DFT results

non-crystalline InGaZnO₄, O atom (bonded to 2 In, 1 Ga and 1 Zn; 3.98 Å from the defect) at interstitial H (charge -1; as H on metal; nearest metals In at 1.8 Å, In at 1.8 Å, Ga at 2.7 Å, Ga at 3.1 Å and In at 3.2 Å) by HSE06 on r2SCAN geometries (remark: such values missed their lab check; a learned potential made the glass; usually not the lowest form at this charge) → electric quadrupole coupling constant C_Q of the O-17 nucleus 2.48 MHz
glassy SiO₂, reaction Si-O + H2S → Si-SH + H-O of one molecule with one Si-O bond, one bond chosen for product stability, 1.64 Å long, coordination 4 O at the attacked Si and 2 Si at the leaving O, angle at that O 128° by transition-state theory on r2SCAN+rVV10 (remark: not checked against measurements; a learned potential made the glass; no tunnelling or back reaction) → log10 of the frequency factor in s⁻¹ at 25 °C, zero-point term included 13.3, log10 of the rate constant in s⁻¹ from the pre-reaction complex at 400 °C 1.6, log10 of the reaction rate per bond in s⁻¹ at 400 °C, in equilibrium with the gas at 1 bar -3.0, log10 of the frequency factor in s⁻¹ at 400 °C, zero-point term included 12.6, log10 of the rate constant in s⁻¹ from the pre-reaction complex at 900 °C 6.1, log10 of the reaction rate per bond in s⁻¹ at 900 °C, in equilibrium with the gas at 1 bar 0.7
a-Si₃N₄ with an areal density of 4.3 per nm² for NH₂ and 4.3 per nm² for NH, (ethylcyclopentadienyl)(pyrrolyl)ruthenium adsorbed on a full inhibitor layer of acetylacetone (enol) (bound by Hacac + NH2* → C5H7O2* + NH3; 3.4 per nm²), less one molecule per cell,, supercell area of 1.16 nm² by transition-state theory on r2SCAN+rVV10 (remark: not checked against measurements; one patch of a glass that a learned potential made; the slab has a lower form; with estimated vibrations) → Arrhenius parameter Ea of molecular desorption at 250 °C 0.75 eV, lg(A/s⁻¹) for desorption of the undissociated molecule, T = 250 °C 18.0, 150 °C rate constant for desorption as the intact molecule, as log10(k/s⁻¹) 8.9, 250 °C rate constant for desorption as the intact molecule, as log10(k/s⁻¹) 10.7, 350 °C rate constant for desorption as the intact molecule, as log10(k/s⁻¹) 11.8
cleavage of the Ge-O bond in the Ge model cluster GeH₂(GeH₃)-OH by aqueous HCl, microsolvated by 3 additional H2O, c(preassociated etchant) = 1 mol/L, associative path by ωB97M-V/C-PCM//B3LYP-D4 (remark: this method missed its lab check; no saddle was found, so a constrained structure stands in for it; in ωB97M-V/SMD it lies below a neighboring minimum, so is no barrier from that side) → ΔG(isolated reactants → transition state 2) for cleavage of the Ge–O bond at 25 °C -4.8 kJ mol⁻¹
Re substituting for Mo at the Σ5 (310)[001] symmetric tilt grain boundary in bcc Mo, 0.31 nm² of boundary per Re atom, tensile test along the boundary normal at T = 0 K, in-plane lattice constants held fixed, 52-site bicrystal, shortest in-plane dimension 5.2 Å, boundary separation 13 Å by r²SCAN → mean lateral stress (at the highest normal stress, tension positive) 15.5 GPa, shear stress on the boundary plane (at the highest normal stress) 0.0 GPa
ZB InAs, H atom occupying an As lattice site (HAs) by r2SCAN+rVV10 with HSE06 band edges (remark: a charge may not be stable; a further charge may be stable; this method missed its lab check) → lowest stable net charge 0.00 e
hydroxylated β-Ga₂O₃(010) surface (5.8 terminal OH nm⁻², 5.8 bridging OH nm⁻²), reaction O-H* + InEt3 → O-InEt2* + C2H6 (first ligand exchange), surface supercell of 1.37 nm² by transition-state theory on ωB97M-V//r2SCAN+rVV10 (remark: r2SCAN+rVV10 missed its lab check on barriers) → log₁₀ of the first-order rate constant for reaction from the adsorbed state, in s⁻¹, at 100 °C 4.5, log₁₀ of the first-order rate constant for reaction from the adsorbed state, in s⁻¹, at 200 °C 6.1, log₁₀ of the first-order rate constant for reaction from the adsorbed state, in s⁻¹, at 300 °C 7.1, log₁₀ of the first-order rate constant for reaction from the adsorbed state, in s⁻¹, at 400 °C 7.9
Mg + Hf system (two neutral atoms in free space), lowest electronic state found, head-on collision, vs. center-of-mass energy by scalar-relativistic LDA (remark: not checked against measurements) → r_min at 300 eV 0.752 Å, r_min at 1000 eV 0.535 Å, r_min at 3000 eV 0.369 Å
zinc blende AlN with Gd on 25% of the cation sites, stress-free, one quasi-random Al36Gd12N48 cell by HSE06 on r2SCAN+rVV10 geometries (remark: not checked against measurements) → energy above the wurtzite phase 114.5 meV per formula unit
dissociation of ScCl₂ into ScCl and Cl in the gas phase by ωB97M-V//ωB97X-D3(BJ) (remark: not checked against measurements; a ground state's spin is unsure; spin-contaminated) → bond strength (BDE, 0 K) 4.97 eV
rutile TiO2 with 2 Y for Ti and 1 O vacancy in 8 formula units, lowest arrangement found, (101) film clamped to the lattice of SnO2, space group P1, the ideal rutile cell's axes by LDA (remark: the same calculation in PBEsol on the r2SCAN+rVV10 structure missed its lab check) → aa component of the electronic dielectric tensor 5.40, clamped-ion permittivity along the b axis 5.39, optical dielectric constant along the c axis 5.99
V_O defect in amorphous In-Zn oxide, In/Zn = 1/1, EF at CBM, ½O₂ as reference state, 162-atom structure no. 7 by HISS (remark: a learned potential made the glass; not checked against measurements) → site-minimum formation energy, charge +2 2.25 eV, site-minimum formation energy, charge 0 2.62 eV
reaction between adsorbed Ir(CH₂CHCH₂)₂ and one hydrogen adatom yielding surface-bound Ir(CH₂CHCH₂) and CH₃CHCH₂ on the Si-terminated (011) face of IrSi (axes chosen so that b < a < c) by rev-vdW-DF2 (remark: this method puts whole depositions too far uphill) → ΔE of reaction with adsorbates at infinite separation -0.41 eV
a 4-layer stack of InSe in AbbA BccB CaaC AccA stacking, sites lettered from the bottom, anions in capitals by rev-vdW-DF2 with spin-orbit coupling (remark: not checked against measurements) → layer 1 character of the conduction-band minimum (bottom layer = 1) 22 %, layer 2 character of the conduction-band minimum (bottom layer = 1) 27 %, layer 3 character of the conduction-band minimum (bottom layer = 1) 28 %, layer 4 character of the conduction-band minimum (bottom layer = 1) 24 %
Si(100)-(2×1) surface with every surface dimer terminated by one H per atom, etch step (*O)(*Si)(*SiH)SiF + HF(g) → (*O)(*SiH)SiF2 + *SiH (HF breaking the Si-Si back bond; O inserted in one of its back bonds), cell area 1.18 nm² by RPBE//r2SCAN+rVV10 (remark: r2SCAN+rVV10 missed its lab check on barriers) → Ea from the adsorbed state 1.60 eV, ΔETS (relative to the separated reactants) 1.53 eV, backward reaction barrier 2.54 eV
Si-terminated CoSi₂(111) with one Si atom in the surface plane replaced by Hf by RPBE on rescaled rev-vdW-DF2 geometries (remark: the same calculation in rev-vdW-DF2 missed its lab check on pure metals; the thin clean slab is slightly more stable with its upper planes slid) → Hf_Si defect formation energy with chemical potentials from solid Hf and solid Si 0.28 eV, E_seg (vs. equivalent site 6.1 Å deep, negative when this site is preferred) -0.15 eV